First-principles data

TaGeSb (space group P4/nmm); r²SCAN+SOC (remark: doubtful: it includes the strain energy of another functional's geometry); formation energy -0.20 eV/atom